BaZnSb2 (I4/mmm, No. 139) by r2SCAN+rVV10 → reflectance trough wavelength 670 nm, reflectance R(λ_dip) 27 %
Y2Rh6B (Fm-3m, No. 225) by r2SCAN → reflectance trough wavelength 610 nm, reflectance R(λ_dip) 38 %
BaCaRu2Ge2 (P4mm, No. 99) by r2SCAN → reflectance trough wavelength 420 nm, reflectance R(λ_dip) 35 %
YAu2Ga2 (I4/mmm) by r2SCAN → reflectance trough wavelength 620 nm, reflectance R(λ_dip) 50 %
Hf4GaC2Te (P-6m2, No. 187) by r2SCAN → reflectance trough wavelength 400 nm, reflectance R(λ_dip) 35 %
Sc2MgCoC (P4/mmm, No. 123) by r2SCAN → reflectance trough wavelength 550 nm, reflectance R(λ_dip) 46 %
Zr2GaN (P63/mmc) by r2SCAN → reflectance trough wavelength 630 nm, reflectance R(λ_dip) 52 %
CeFeSi-type TbTiGe by r2SCAN → reflectance trough wavelength 740 nm, reflectance R(λ_dip) 42 %
Ca6Zn5Ga (Cmmm, No. 65) by r2SCAN → reflectance trough wavelength 610 nm, reflectance R(λ_dip) 48 %
Ag2AuSiTe4 (I-42m, No. 121) by r2SCAN+rVV10 → reflectance trough wavelength 490 nm, reflectance R(λ_dip) 25 %
Mg4RhCu3 (P4/mmm, No. 123) by r2SCAN → reflectance trough wavelength 570 nm, reflectance R(λ_dip) 62 %
TiVMn2 (P4/mmm, No. 123) by r2SCAN → reflectance trough wavelength 480 nm, reflectance R(λ_dip) 47 %
LaCuSn (F-43m) by r2SCAN → reflectance trough wavelength 420 nm, reflectance R(λ_dip) 40 %
Ti8Mo2Os (C2/m) by r2SCAN → reflectance trough wavelength 560 nm, reflectance R(λ_dip) 52 %
NiSnSe4 (Imma) by r2SCAN → reflectance trough wavelength 490 nm, reflectance R(λ_dip) 30 %
PaPdSi (P3m1, No. 156) by r2SCAN → reflectance trough wavelength 520 nm, reflectance R(λ_dip) 46 %
Zr6SiTe2 (P-62m, No. 189) by r2SCAN → reflectance trough wavelength 430 nm, reflectance R(λ_dip) 40 %
BaMgAl (Pnma, No. 62) by r2SCAN → reflectance trough wavelength 580 nm, reflectance R(λ_dip) 52 %
MgFe2NiC (P4/mmm) by r2SCAN → reflectance trough wavelength 500 nm, reflectance R(λ_dip) 37 %
Sc2IrGe2 (P4/mbm, No. 127) by r2SCAN → reflectance trough wavelength 510 nm, reflectance R(λ_dip) 41 %
Y6Ru5Au (Immm, No. 71) by r2SCAN → reflectance trough wavelength 410 nm, reflectance R(λ_dip) 38 %
Ba2CuGa4Ge3 (P-4m2, No. 115) by r2SCAN → reflectance trough wavelength 570 nm, reflectance R(λ_dip) 53 %
Ti2CoAg (P4/mmm, No. 123) by r2SCAN → reflectance trough wavelength 490 nm, reflectance R(λ_dip) 45 %
Ca2PtIn6 (P-3m1, No. 164) by r2SCAN → reflectance trough wavelength 460 nm, reflectance R(λ_dip) 56 %
Nb2Ru5Ir (Pbam, No. 55) by r2SCAN → reflectance trough wavelength 610 nm, reflectance R(λ_dip) 58 %
PdV2Se6 (C2/m, No. 12) by r2SCAN+rVV10 → reflectance trough wavelength 570 nm, reflectance R(λ_dip) 42 %
BaBiSb (Cmcm, No. 63) by r2SCAN+rVV10 → reflectance trough wavelength 410 nm, reflectance R(λ_dip) 33 %
La4C2Br5 (Immm) by r2SCAN+rVV10 → reflectance trough wavelength 650 nm, reflectance R(λ_dip) 24 %
Sr2AuGa4Al3 (P-4m2, No. 115) by r2SCAN → reflectance trough wavelength 630 nm, reflectance R(λ_dip) 52 %
CsCl-type TiCu by r2SCAN → reflectance trough wavelength 720 nm, reflectance R(λ_dip) 45 %
SrZnGa3 (I4mm, No. 107) by r2SCAN → reflectance trough wavelength 460 nm, reflectance R(λ_dip) 54 %
CaCu2Sb2 (P4/nmm, No. 129) by r2SCAN → reflectance trough wavelength 680 nm, reflectance R(λ_dip) 32 %